PBEsol predicts that the (11-20) surface of MgNiO2 [R-3m] (8.9 Å film) (remark: doubtful) has a calculated E_g of 0.00 eV.